DFT results

r²SCAN gives interstitial O at the 90° Shockley partial in Ge (space group Fd-3m) (Burgers vector 1/6⟨112⟩, line along ⟨110⟩, glide plane (111), core structure: glide set, with the double-period reconstruction, one defect per 16.1 Å of line) a distance from O to its nearest atom (at the core, charge 0) of 1.79 Å, a Löwdin charge of O (at the core, charge 0) of -0.73 e, a distance of its best site from the core's centre (charge 0) of 2.9 Å and an excess Voronoi volume of its best site in the clean core (charge 0) of 4.9 %.
r²SCAN gives O_N at an (a+c)-type threading mixed dislocation in hexagonal aluminium nitride (space group #186) (Burgers vector 1/3⟨11-23⟩, line along [0001], glide plane (1-100), lowest core structure found, one defect per 10.0 Å of line) a distance from O to its nearest atom (in the bulk, charge +1) of 1.95 Å and a Löwdin charge of O (in the bulk, charge +1) of -0.77 e.
r²SCAN predicts that O_As at the (110) APB in cubic aluminium arsenide (space group #216) (after sliding sideways from the ideal structure, charge +1) (remark: the charge may not stay on the guest) has a distance from O to its nearest atom (on the site nearest the fault plane) of 1.837 Å and a distance from O to its nearest atom (far from the fault) of 1.926 Å.
RPBE predicts that O interstitial at the 1/3⟨11-20⟩{1-100} edge dislocation in hexagonal cobalt metal (space group #194) (Burgers vector 1/3⟨11-20⟩, line along [0001], glide plane (1-100), one defect per 8.2 Å of line) has a distance from O to its nearest atom (in the bulk) of 1.93 Å, a Löwdin charge of O (in the bulk) of -0.89 e and a Hirshfeld moment of O (in the bulk) of 0.18 μB.
GGA-PBEsol predicts that interstitial O at the 60° dislocation with Burgers vector b = 1/2⟨110⟩ in cubic iridium (space group #225) (Burgers vector 1/2⟨110⟩, line along ⟨110⟩, glide plane (111), one defect per 8.1 Å of line) has a distance from O to its nearest atom (at the core) of 1.98 Å, a Löwdin charge of O (at the core) of -0.63 e, a distance of its best site from the core's centre of 3.5 Å and an excess Voronoi volume of its best site in the clean core of 5.3 %.
r²SCAN gives C-site O impurity at the basal 30° Shockley partial dislocation with Si core in hexagonal carborundum (space group #186) (4H polytype, Burgers vector 1/3⟨1-100⟩, line along ⟨11-20⟩, glide plane (0001), core structure: glide set, with its core atoms paired along the line, one defect per 12.3 Å of line) a distance from O to its nearest atom (in the bulk, charge +2) of 2 Å and a Löwdin charge of O (in the bulk, charge +2) of -0.68 e.
GGA-PBEsol predicts that interstitial O at the 60° dislocation with Burgers vector b = 1/2⟨110⟩ in cubic copper (space group #225) (Burgers vector 1/2⟨110⟩, line along ⟨110⟩, glide plane (111), one defect per 7.6 Å of line) has a distance from O to its nearest atom (at the core) of 1.95 Å, a Löwdin charge of O (at the core) of -1.06 e, a distance of its best site from the core's centre of 3.2 Å and an excess Voronoi volume of its best site in the clean core of 4.4 %.